Computed values

[r2SCAN+rVV10] TiN/o-Hf0.5Zr0.5O2/TiN stack in short circuit ((001)-oriented Pca2_1 film, Ti-terminated (111) electrodes), 8 cation planes thick, ordered alloy, rock-salt TiN strained to fit the film, abrupt single-domain model, polarization counted from cubic fluorite, polarized from bottom to top, with one added O atom in the bottom electrode, one per 79 Å², neutral cell (remark: not checked against measurements; an electrode reconstructed; the defect may be spread over several sites; the film became distorted at an interface): distance from the added O to the nearest Ti (after relaxation) = 2.12 Å, distance from the added O to the nearest O (after relaxation) = 2.82 Å